Simulation summary

compound & system & method & remark & result \\
\hline
a-InGaZnO$_{4}$ & O atom (neighbours Ga at 1.88 Å (which has 4 O), Ga at 1.95 Å (5 O), Zn at 2.03 Å (4 O), In at 2.14 Å (5 O)), pristine structure from quench run 8, 1 eV line broadening, absolute energy scale set by the measured peak of ZnO & LAK with a full core hole on r2SCAN geometries & such values missed their lab check; a learned potential made the glass & O K-edge onset energy (σ = 0.25 Mb) 533.06 eV; centre of gravity of the oxygen K-edge X-ray absorption spectrum over 528–548 eV 538.82 eV; photon energy of the 1st of 2 absorption maxima at the oxygen K edge 535.7 eV; O K-edge absorption peak energy (2nd of 2 peaks) 541.9 eV \\
In-Ga-Zn oxide (amorphous, 4:1:1 metal atomic ratio) & O atom (neighbours Ga at 1.79 Å (which has 4 O), In at 2.09 Å (5 O), In at 2.10 Å (6 O)), pristine structure from quench run 2, 1 eV line broadening, absolute energy scale set by the measured peak of ZnO & r2SCAN with a full core hole & such values missed their lab check; a learned potential made the glass & O K-edge onset energy (σ = 0.25 Mb) 532.15 eV; centre of gravity of the oxygen K-edge X-ray absorption spectrum over 528–548 eV 538.85 eV; photon energy of the 1st of 3 absorption maxima at the oxygen K edge 534.0 eV; O K-edge absorption peak energy (2nd of 3 peaks) 539.1 eV; position of the 3rd of 3 oxygen K-edge X-ray absorption peaks 544.2 eV \\
In-Ga-Zn oxide (amorphous, 1:3:6 metal atomic ratio) & O atom (neighbours Ga at 1.84 Å (which has 4 O), Zn at 1.94 Å (5 O), Zn at 2.31 Å (5 O), In at 2.34 Å (6 O)), pristine structure from quench run 1, 1 eV line broadening, absolute energy scale set by the measured peak of ZnO & r2SCAN with a full core hole & such values missed their lab check; a learned potential made the glass & O K-edge onset energy (σ = 0.25 Mb) 531.89 eV; centre of gravity of the oxygen K-edge X-ray absorption spectrum over 528–548 eV 538.54 eV; photon energy of the 1st of 5 absorption maxima at the oxygen K edge 533.6 eV; O K-edge absorption peak energy (2nd of 5 peaks) 535.2 eV; position of the 3rd of 5 oxygen K-edge X-ray absorption peaks 537.3 eV; oxygen K-edge absorption peak energy (4th of 5 peaks) 539.2 eV \\
In-Ga-Zn oxide (amorphous, 1:1:4 metal atomic ratio) & O atom (neighbours Zn at 1.92 Å (which has 4 O), Ga at 1.96 Å (5 O), Zn at 1.96 Å (5 O), Zn at 2.24 Å (5 O)), pristine structure from quench run 1, 1 eV line broadening, absolute energy scale set by the measured peak of ZnO & r2SCAN with half a core hole & such values missed their lab check; a learned potential made the glass & O K-edge onset energy (σ = 0.25 Mb) 531.87 eV; centre of gravity of the oxygen K-edge X-ray absorption spectrum over 528–548 eV 539.34 eV; photon energy of the 1st of 3 absorption maxima at the oxygen K edge 533.8 eV; O K-edge absorption peak energy (2nd of 3 peaks) 542.8 eV; position of the 3rd of 3 oxygen K-edge X-ray absorption peaks 546.9 eV \\
In-Ga-Zn oxide (amorphous, 2:1:1 metal atomic ratio) & O atom (neighbours Ga at 1.88 Å (which has 4 O), Zn at 1.94 Å (4 O), Zn at 2.14 Å (4 O), Zn at 2.20 Å (4 O)), pristine structure from quench run 4, 1 eV line broadening, absolute energy scale set by the measured peak of ZnO & r2SCAN with half a core hole & such values missed their lab check; a learned potential made the glass & O K-edge onset energy (σ = 0.25 Mb) 532.04 eV; centre of gravity of the oxygen K-edge X-ray absorption spectrum over 528–548 eV 538.81 eV; photon energy of the 1st of 5 absorption maxima at the oxygen K edge 534.8 eV; O K-edge absorption peak energy (2nd of 5 peaks) 536.6 eV; position of the 3rd of 5 oxygen K-edge X-ray absorption peaks 538.7 eV; oxygen K-edge absorption peak energy (4th of 5 peaks) 542.8 eV \\
amorphous In-Ga-Zn oxide (In:Ga:Zn = 2:1:2) & O atom (neighbours Zn at 1.93 Å (which has 5 O), Zn at 1.95 Å (4 O), Zn at 1.97 Å (4 O)), defect-free, quenched sample 4, 1 eV broadening, energy scale calibrated to ZnO's measured peak & r2SCAN with a full core hole & such values missed their lab check; a learned potential made the glass & O K-edge onset energy (σ = 0.25 Mb) 531.71 eV; centre of gravity of the oxygen K-edge X-ray absorption spectrum over 528–548 eV 537.98 eV; photon energy of the 1st of 2 absorption maxima at the oxygen K edge 534.7 eV; O K-edge absorption peak energy (2nd of 2 peaks) 544.9 eV \\
a-In$_{2}$O$_{3}$ & O atom (neighbours In at 2.10 Å (which has 5 O), In at 2.20 Å (6 O), In at 2.24 Å (6 O), In at 2.27 Å (5 O)), pristine structure from quench run 2, 1 eV line broadening, absolute energy scale set by the measured peak of ZnO & r2SCAN with a full core hole & such values missed their lab check; a learned potential made the glass & O K-edge onset energy (σ = 0.25 Mb) 531.82 eV; centre of gravity of the oxygen K-edge X-ray absorption spectrum over 528–548 eV 537.79 eV; photon energy of the 1st of 2 absorption maxima at the oxygen K edge 533.7 eV; O K-edge absorption peak energy (2nd of 2 peaks) 538.8 eV \\
In-Ga-Zn oxide (amorphous, 1:1:2 metal atomic ratio) & O atom (neighbours Ga at 1.84 Å (which has 5 O), Zn at 1.96 Å (4 O), In at 2.09 Å (6 O)), pristine structure from quench run 1, 1 eV line broadening, absolute energy scale set by the measured peak of ZnO & LAK with a full core hole on r2SCAN geometries & such values missed their lab check; a learned potential made the glass & O K-edge onset energy (σ = 0.25 Mb) 532.32 eV; centre of gravity of the oxygen K-edge X-ray absorption spectrum over 528–548 eV 538.19 eV; photon energy of the 1st of 2 absorption maxima at the oxygen K edge 534.4 eV; O K-edge absorption peak energy (2nd of 2 peaks) 537.8 eV \\
amorphous In-Zn oxide (In:Zn = 1:1) & O atom (of a hydroxyl; neighbours Zn at 1.96 Å (which has 4 O), Zn at 2.03 Å (5 O), Zn at 2.07 Å (5 O); H at 1.017 Å; 1.02 Å from the defect) at interstitial H (charge +1; as a hydroxyl; nearest metals Zn at 2.2 Å, Zn at 2.4 Å, Zn at 2.5 Å, In at 2.6 Å and In at 2.7 Å), 1 eV broadening, energy scale calibrated to ZnO's measured peak & r2SCAN with a full core hole & such values missed their lab check; a learned potential made the glass; includes a lasting rearrangement of the glass & O K-edge onset energy (σ = 0.25 Mb) 533.60 eV; centre of gravity of the oxygen K-edge X-ray absorption spectrum over 528–548 eV 539.60 eV; photon energy of the 1st of 3 absorption maxima at the oxygen K edge 536.2 eV; O K-edge absorption peak energy (2nd of 3 peaks) 538.7 eV; position of the 3rd of 3 oxygen K-edge X-ray absorption peaks 540.0 eV \\
amorphous In-Ga-Zn oxide (In:Ga:Zn = 10:1:1) & O atom (neighbours In at 2.04 Å (which has 5 O), In at 2.14 Å (6 O), In at 2.17 Å (6 O)), defect-free, quenched sample 3, rearranged to a lower form, 1 eV broadening, energy scale calibrated to ZnO's measured peak & r2SCAN with half a core hole & such values missed their lab check; a learned potential made the glass & O K-edge onset energy (σ = 0.25 Mb) 531.31 eV; centre of gravity of the oxygen K-edge X-ray absorption spectrum over 528–548 eV 538.38 eV; photon energy of the 1st of 3 absorption maxima at the oxygen K edge 533.3 eV; O K-edge absorption peak energy (2nd of 3 peaks) 535.9 eV; position of the 3rd of 3 oxygen K-edge X-ray absorption peaks 539.4 eV \\